## B4 Cr1 W3 (No. 44), +1.5% strain applied along the [100] axis
DFT-r2SCAN results
longest W–neighbour distance in the first coordination sphere: 2.509 Å
avg. transverse strain ε$_T$: -0.406 %

## Mo1 Nb1 S4 (No. 160), P = 4.5 GPa
HSE06+D3(BJ) results
remark: doubtful: the average over energy may be far from the value at the Fermi level itself, and can even change the other way
D(E) averaged from about 0.2 eV below to about 0.2 eV above E$_F$: 0.307 states/eV per atom

## Co1 Mo1 Nb1 (No. 8), Cm-type ordering
DFT (LDA) results
remark: doubtful: it includes the strain energy of another functional's geometry
formation energy per atom: 0.08 eV atom⁻¹

## RuNi2Si4 (R-3m)
MACE-MPA-0 (machine-learned potential) results
remark: without LO-TO splitting
highest-frequency Γ mode without LO–TO splitting: 361 cm⁻¹

## ordered In$_{0.75}$Ga$_{0.25}$TaO$_4$ (No. 5)
WC results
calculated band gap E$_g$: 3.58 eV

## Al1 Pd2 Pt2 (No. 139)
PET-OMat-S (machine-learned potential) results
bulk modulus B: 189 GPa

## Pb7SnS6Se2 (C2/m), -1% biaxial strain in the (100) plane
DFT-PBEsol results
calculated band gap E$_g$: 0.00 eV

## Ag8 Cu1 Sn3 (No. 156)
rVV10 results
remark: doubtful
D(E) averaged from about 0.4 eV below to about 0.4 eV above E$_F$: 0.371 states/eV per atom